DFT results

hydroxylated α-cristobalite SiO₂(101) with 4.9 single silanols per nm², reaction O-H* + HfCp2Me2 → O-Hf(C5H5)2Me* + CH4 (first ligand exchange), 1.63 nm² supercell by rev-vdW-DF2//r2SCAN+rVV10 (remark: r2SCAN+rVV10 missed its lab check on barriers) -> activation energy with respect to the adsorbed reactant 0.35 eV, ΔE‡ measured from the infinitely separated reactants -0.28 eV, Eb,rev referenced to the adsorbed products 2.31 eV, overall kinetic barrier for reaction and desorption (largest cumulative climb between any state and a later one) 0.35 eV